DFT results

Ni3S3Zr (R-3)
functional: DFT-r2SCAN
number of electrons in occupied 3d states per Ni atom: 8.8
occupied Ni 3d band center relative to the Fermi level: -2.14 eV
number of electrons in occupied 4d states per Zr atom: 3.1
occupied Zr 4d band center relative to the Fermi level: -3.79 eV
number of electrons in occupied 3p states per S atom: 4.6
occupied S 3p band center relative to the Fermi level: -5.72 eV

O9P2Pb2V (P21/c)
functional: r2SCAN+U
number of electrons in occupied 6s states per Pb atom: 1.9
Pb 6s-band center vs. VBM (occupied states): -6.11 eV
number of electrons in occupied 6p states per Pb atom: 0.8
Pb 6p-band center vs. VBM (occupied states): -4.44 eV
number of electrons in occupied 3d states per V atom: 3.0
V 3d-band center vs. VBM (occupied states): -3.30 eV

Br6PbTlU (P-31c)
functional: r2SCAN+U
number of electrons in occupied 6s states per Tl atom: 2.0
Tl 6s-band center vs. VBM (occupied states): -5.16 eV
number of electrons in occupied 6p states per Tl atom: 0.7
number of electrons in occupied 6s states per Pb atom: 2.0
Pb 6s-band center vs. VBM (occupied states): -8.09 eV
number of electrons in occupied 6p states per Pb atom: 1.3

ClHg3IS2 (C2/m)
functional: r2SCAN+rVV10
number of electrons in occupied 5d states per Hg atom: 9.9
Hg 5d-band center vs. VBM (occupied states): -6.18 eV
number of electrons in occupied 3p states per S atom: 4.7
S 3p-band center vs. VBM (occupied states): -2.70 eV
number of electrons in occupied 5p states per I atom: 5.6
I 5p-band center vs. VBM (occupied states): -1.22 eV

C6H18B10O2 (P-1)
functional: r2SCAN+rVV10
number of electrons in occupied 2p states per C atom: 2.8
C 2p-band center vs. VBM (occupied states): -4.61 eV
number of electrons in occupied 1s states per H atom: 0.8
H 1s-band center vs. VBM (occupied states): -3.72 eV
number of electrons in occupied 2p states per B atom: 2.2
B 2p-band center vs. VBM (occupied states): -3.47 eV

In3O7V (Cmcm)
functional: DFT-r2SCAN
number of electrons in occupied 2p states per O atom: 4.9
O 2p-band center vs. VBM (occupied states): -2.36 eV

AlCa2Pt3 (R-3m)
functional: DFT-r2SCAN
number of electrons in occupied 5d states per Pt atom: 9.2
occupied Pt 5d band center relative to the Fermi level: -3.48 eV
number of electrons in occupied 3p states per Al atom: 2.4
occupied Al 3p band center relative to the Fermi level: -3.62 eV

Fe3Si5Y2 (P4/mnc)
functional: DFT-r2SCAN
number of electrons in occupied 4d states per Y atom: 2.4
occupied Y 4d band center relative to the Fermi level: -3.07 eV
number of electrons in occupied 3d states per Fe atom: 7.1
occupied Fe 3d band center relative to the Fermi level: -1.92 eV
number of electrons in occupied 3p states per Si atom: 2.8
occupied Si 3p band center relative to the Fermi level: -4.00 eV

BaGe4Pd4 (I4/m)
functional: DFT-r2SCAN
number of electrons in occupied 5p states per Ba atom: 6.0
occupied Ba 5p band center relative to the Fermi level: -13.87 eV
number of electrons in occupied 4d states per Pd atom: 9.3
occupied Pd 4d band center relative to the Fermi level: -3.70 eV
number of electrons in occupied 4s states per Ge atom: 1.6
occupied Ge 4s band center relative to the Fermi level: -8.64 eV

Ba2Bi3La4N2 (I4/mmm)
functional: r2SCAN+rVV10
number of electrons in occupied 6s states per Bi atom: 1.7
occupied Bi 6s band center relative to the Fermi level: -10.59 eV
number of electrons in occupied 6p states per Bi atom: 4.1
occupied Bi 6p band center relative to the Fermi level: -2.08 eV
number of electrons in occupied 2p states per N atom: 4.0
occupied N 2p band center relative to the Fermi level: -2.43 eV

C2PdTi3 (P63/mmc)
functional: DFT-r2SCAN
number of electrons in occupied 3d states per Ti atom: 2.8
occupied Ti 3d band center relative to the Fermi level: -2.89 eV
number of electrons in occupied 4d states per Pd atom: 9.3
occupied Pd 4d band center relative to the Fermi level: -3.50 eV
number of electrons in occupied 2p states per C atom: 3.4
occupied C 2p band center relative to the Fermi level: -3.51 eV

Ba3CuNb2O9 (C2/m)
functional: r2SCAN+U
number of electrons in occupied 5p states per Ba atom: 5.9
Ba 5p-band center vs. VBM (occupied states): -10.44 eV
number of electrons in occupied 3d states per Cu atom: 9.2
Cu 3d-band center vs. VBM (occupied states): -3.23 eV
number of electrons in occupied 4d states per Nb atom: 2.6
Nb 4d-band center vs. VBM (occupied states): -3.40 eV

Ca4Ga2In5 (P2/m)
functional: DFT-r2SCAN
number of electrons in occupied 5s states per In atom: 1.3
occupied In 5s band center relative to the Fermi level: -5.30 eV
number of electrons in occupied 5p states per In atom: 2.4
occupied In 5p band center relative to the Fermi level: -2.19 eV
number of electrons in occupied 4s states per Ga atom: 1.3
occupied Ga 4s band center relative to the Fermi level: -6.22 eV

Cu2CoF6 (P-1)
functional: r2SCAN+U
number of electrons in occupied 3d states per Cu atom: 9.1
Cu 3d-band center vs. VBM (occupied states): -3.84 eV
number of electrons in occupied 3d states per Co atom: 7.1
Co 3d-band center vs. VBM (occupied states): -2.08 eV
number of electrons in occupied 2p states per F atom: 5.7
F 2p-band center vs. VBM (occupied states): -3.95 eV

As2Mg2Rh5Zn (P4/mbm)
functional: DFT-r2SCAN
number of electrons in occupied 4p states per As atom: 3.6
occupied As 4p band center relative to the Fermi level: -5.67 eV

AsN2SbTi4 (P-6m2)
functional: DFT-r2SCAN
number of electrons in occupied 3d states per Ti atom: 2.8
occupied Ti 3d band center relative to the Fermi level: -2.67 eV
number of electrons in occupied 5s states per Sb atom: 1.6
occupied Sb 5s band center relative to the Fermi level: -10.26 eV
number of electrons in occupied 5p states per Sb atom: 3.5
occupied Sb 5p band center relative to the Fermi level: -3.93 eV

Bi3CeSe8Tl3 (R-3m)
functional: r2SCAN+rVV10
number of electrons in occupied 6s states per Bi atom: 2.0
Bi 6s-band center vs. VBM (occupied states): -10.39 eV
number of electrons in occupied 6p states per Bi atom: 2.3
number of electrons in occupied 4p states per Se atom: 4.5
Se 4p-band center vs. VBM (occupied states): -2.24 eV

O6PbSrTi2 (Amm2)
functional: DFT-r2SCAN
number of electrons in occupied 6s states per Pb atom: 1.8
Pb 6s-band center vs. VBM (occupied states): -5.47 eV
number of electrons in occupied 6p states per Pb atom: 0.9
Pb 6p-band center vs. VBM (occupied states): -3.55 eV
number of electrons in occupied 3d states per Ti atom: 2.0
Ti 3d-band center vs. VBM (occupied states): -3.66 eV

GeO8Zr3 (I-42m)
functional: DFT-r2SCAN
number of electrons in occupied 2p states per O atom: 4.9
O 2p-band center vs. VBM (occupied states): -2.37 eV

Ag3AuLa (P21/m)
functional: DFT-r2SCAN
number of electrons in occupied 5d states per La atom: 2.3
occupied La 5d band center relative to the Fermi level: -2.52 eV
number of electrons in occupied 4f states per La atom: 0.2
occupied La 4f band center relative to the Fermi level: -2.45 eV
number of electrons in occupied 4d states per Ag atom: 9.8
occupied Ag 4d band center relative to the Fermi level: -4.82 eV

La2CF (R-3m)
functional: DFT-r2SCAN
number of electrons in occupied 2p states per F atom: 5.5
occupied F 2p band center relative to the Fermi level: -7.82 eV

Cr2N (I41/amd)
functional: DFT-r2SCAN
number of electrons in occupied 3d states per Cr atom: 4.8
occupied Cr 3d band center relative to the Fermi level: -2.61 eV
number of electrons in occupied 2p states per N atom: 4.2
occupied N 2p band center relative to the Fermi level: -6.03 eV

C7H8ClNO3S (Cc)
functional: r2SCAN+rVV10
number of electrons in occupied 2p states per C atom: 2.8
C 2p-band center vs. VBM (occupied states): -4.41 eV
number of electrons in occupied 1s states per H atom: 0.6
H 1s-band center vs. VBM (occupied states): -5.56 eV
number of electrons in occupied 2p states per O atom: 4.9
O 2p-band center vs. VBM (occupied states): -2.63 eV

BaCaZn3 (Cmcm)
functional: DFT-r2SCAN
number of electrons in occupied 5p states per Ba atom: 6.0
occupied Ba 5p band center relative to the Fermi level: -13.89 eV
number of electrons in occupied 3d states per Zn atom: 10
occupied Zn 3d band center relative to the Fermi level: -7.38 eV